Computed values

At the r2SCAN level, Mo substituting for W in amorphous W₄N (mean over sites) (remark: not checked against measurements; a learned potential made the glass; some hops differ from the host atom's; sites were chosen for an easy hop of the host's atom) shows a defect-pair binding energy with a neighbouring V_W (positive: attractive, negative: repulsive) of 0.01 eV and a ΔQ relative to W self-diffusion (ΔEm − Eb, vacancy mechanism, Eb > 0 for attraction) of -0.17 eV.
According to RPBE on r2SCAN geometries, Be on W's site in amorphous WN (mean over sites) (remark: not checked against measurements; a learned potential made the glass; some hops differ from the host atom's; only 2 sites gave a value; sites were chosen for an easy hop of the host's atom) has a defect-pair binding energy with a neighbouring V_W (positive: attractive, negative: repulsive) of 0.29 eV.
At the PBEsol on r2SCAN geometries level, Ga substituting for W in amorphous W₂N (mean over sites) (remark: not checked against measurements; a learned potential made the glass; sites were chosen for an easy hop of the host's atom) shows a defect-pair binding energy with a neighbouring V_W (positive: attractive, negative: repulsive) of 0.07 eV.